DFT results

DFT-PBE predicts that Au2 Li1 Na1 O8 Sc4 (P-1) has a mean interatomic distance between lithium and its 2 nearest neighbouring atoms of 1.951 angstrom.